Task: estimate the vdW-DF-cx result for Hf2CN [R-3m].
Answer: calculated energy gap 0.0 eV